Simulation summary

Task: estimate the DFT code (LDA) result for a layer of AlIn3As4 on +0.25%-strained AlGa3As2Sb2, starting with the cation plane (remark: positive if it keeps its carrier in the second material).
Answer: offset between the valence band maxima 0.388 eV and CBO -0.240 eV

Task: estimate the DFT code (r2SCAN) result for a layer of MgZnSe2 on +0%-strained Ga3InAs4, starting with the cation plane (remark: positive if it keeps its carrier in the second material).
Answer: offset between the valence band maxima 1.54 eV and CBO 0.312 eV

Q: What does HSE06 with PBE spin-orbit shift and PBE potential alignment give for a layer of CdS on −1.5%-strained Ga3InAs3Sb, starting with the anion plane (remark: positive if it keeps its carrier in the second material)?
A: The offset between the valence band maxima is 1.29 eV and the CBO is 0.374 eV.

Task: estimate the VASP (LAK) result for Al4AsSb3 on Ga3InSb4 at +0% strain, cation first (remark: positive if it keeps its carrier in the second material).
Answer: offset between the valence band maxima 0.479 eV and CBO 0.256 eV

Q: What does our DFT code (LDA) give for Al4AsSb3 on GaSb at +0.9% strain, cation first (remark: positive if it keeps its carrier in the second material)?
A: The offset between the valence band maxima is 0.446 eV and the CBO is 0.417 eV.

Task: estimate the VASP (LAK) result for a layer of MgCd3S3Te on −1.5%-strained InAs, starting with the cation plane (remark: positive if it keeps its carrier in the second material).
Answer: offset between the valence band maxima 1.39 eV and CBO -0.200 eV

Task: estimate the DFT code (r2SCAN) result for a layer of AlSb on +0.9%-strained Ga3InSb4, starting with the cation plane (remark: positive if it keeps its carrier in the second material).
Answer: offset between the valence band maxima 0.332 eV and CBO 0.863 eV

Q: What does VASP (LAK) give for AlGaAs2 on GaAs at +0% strain, anion first (remark: positive if it keeps its carrier in the second material)?
A: The offset between the valence band maxima is 0.284 eV and the CBO is 0.0989 eV.

Task: estimate the VASP (PBE) result for a layer of In2PAs on −1.7%-strained Al3GaSb4, starting with the cation plane (remark: positive if it keeps its carrier in the second material).
Answer: offset between the valence band maxima 0.469 eV and CBO -0.707 eV

Q: What does VASP (LAK) give for a layer of AlGaP2 on −1%-strained GaAs, starting with the cation plane (remark: positive if it keeps its carrier in the second material)?
A: The offset between the valence band maxima is 0.723 eV and the CBO is -0.209 eV.

Q: What does our DFT code (LDA) give for a layer of In4PAs3 on −1%-strained AlGa3Sb4, starting with the cation plane (remark: positive if it keeps its carrier in the second material)?
A: The offset between the valence band maxima is 0.500 eV and the CBO is -0.891 eV.

Task: estimate the VASP (PBE) result for InAs on AlGa3Sb4 at −1% strain, cation first (remark: positive if it keeps its carrier in the second material).
Answer: offset between the valence band maxima 0.451 eV and CBO -1.01 eV

Task: estimate the DFT code (PBE) result for a layer of InP on +0.25%-strained Ga3InAs4, starting with the cation plane (remark: positive if it keeps its carrier in the second material).
Answer: offset between the valence band maxima 0.305 eV and CBO 0.339 eV

Q: What does VASP (LAK) give for a layer of Al4AsSb3 on +1%-strained GaIn3As4, starting with the cation plane (remark: positive if it keeps its carrier in the second material)?
A: The offset between the valence band maxima is -0.0878 eV and the CBO is 0.746 eV.

Q: What does VASP (LAK) give for a layer of AlInP2 on −1%-strained Ga3InAs4, starting with the cation plane (remark: positive if it keeps its carrier in the second material)?
A: The offset between the valence band maxima is 0.700 eV and the CBO is 0.567 eV.

Task: estimate the HSE06 with PBE spin-orbit shift and PBE potential alignment result for a layer of AlSb on +0%-strained Ga3InAs2Sb2, starting with the cation plane (remark: positive if it keeps its carrier in the second material).
Answer: offset between the valence band maxima 0.0907 eV and CBO 0.964 eV

Task: estimate the VASP (LAK) result for AlAs/Ga3InAs3Sb (anion first, Zn–S pairs, ε = −1.5% in Ga3InAs3Sb) (remark: positive if it keeps its carrier in the second material).
Answer: offset between the valence band maxima 1.33 eV and CBO 0.0310 eV

Q: What does HSE06 with PBE spin-orbit shift and PBE potential alignment give for a layer of CdS on +2.5%-strained GaAs, starting with the anion plane (remark: positive if it keeps its carrier in the second material)?
A: The offset between the valence band maxima is 1.08 eV and the CBO is 0.158 eV.

Task: estimate the DFT code (LDA) result for a layer of Al4AsSb3 on +0.9%-strained In2PAs, starting with the cation plane (remark: positive if it keeps its carrier in the second material).
Answer: offset between the valence band maxima -0.149 eV and CBO 0.901 eV

Q: What does our DFT code (r2SCAN) give for GaP on Si7Ge at +2.2% strain, cation first, with Al–Si pairs (remark: positive if it keeps its carrier in the second material)?
A: The offset between the valence band maxima is 1.19 eV and the CBO is -0.158 eV.

Q: What does VASP (LAK) give for a layer of In4P3As on +0%-strained GaInAs2, starting with the cation plane (remark: positive if it keeps its carrier in the second material)?
A: The offset between the valence band maxima is 0.320 eV and the CBO is 0.314 eV.

Task: estimate the VASP (LAK) result for GaInP2 on In2PAs at +0.9% strain, cation first (remark: positive if it keeps its carrier in the second material).
Answer: offset between the valence band maxima -0.0581 eV and CBO 0.280 eV

Q: What does our DFT code (PBE) give for a layer of Al4PAs3 on +0%-strained Ga2In2PAs3, starting with the cation plane (remark: positive if it keeps its carrier in the second material)?
A: The offset between the valence band maxima is 0.383 eV and the CBO is 0.582 eV.

Task: estimate the VASP (LAK) result for a layer of CdS on +0.8%-strained Ga3InAs4, starting with the anion plane (remark: positive if it keeps its carrier in the second material).
Answer: offset between the valence band maxima 0.999 eV and CBO 0.121 eV

Task: estimate the VASP (LAK) result for AlSb on GaSb at −2% strain, cation first (remark: positive if it keeps its carrier in the second material).
Answer: offset between the valence band maxima 0.459 eV and CBO 0.118 eV

Q: What does our DFT code (r2SCAN) give for a layer of In2PSb on +0.1%-strained GaSb, starting with the cation plane (remark: positive if it keeps its carrier in the second material)?
A: The offset between the valence band maxima is 0.234 eV and the CBO is -0.470 eV.

Task: estimate the HSE06 with PBE spin-orbit shift and PBE potential alignment result for a layer of AlIn3PAs3 on +0.95%-strained AlGaAsSb, starting with the cation plane (remark: positive if it keeps its carrier in the second material).
Answer: offset between the valence band maxima 0.452 eV and CBO -0.156 eV

Task: estimate the HSE06 with PBE spin-orbit shift and PBE potential alignment result for AlAs on GaAs at −0.5% strain, cation first (remark: positive if it keeps its carrier in the second material).
Answer: offset between the valence band maxima 0.528 eV and CBO 0.0941 eV

Task: estimate the DFT code (r2SCAN) result for a layer of MgCd3Se4 on +1%-strained Ga3InAs4, starting with the cation plane (remark: positive if it keeps its carrier in the second material).
Answer: offset between the valence band maxima 1.30 eV and CBO -0.249 eV

Q: What does our DFT code (PBE) give for SiGe on SiGe at +2.2% strain, with Ga–Sb pairs (remark: positive if it keeps its carrier in the second material)?
A: The offset between the valence band maxima is 0.486 eV and the CBO is -0.486 eV.

Q: What does VASP (PBE) give for Al4AsSb3 on InSb at −1% strain, anion first (remark: positive if it keeps its carrier in the second material)?
A: The offset between the valence band maxima is 0.231 eV and the CBO is 0.320 eV.

Task: estimate the VASP (LAK) result for a layer of AlIn3As4 on −0.5%-strained AlGaSb2, starting with the cation plane (remark: positive if it keeps its carrier in the second material).
Answer: offset between the valence band maxima 0.530 eV and CBO -0.413 eV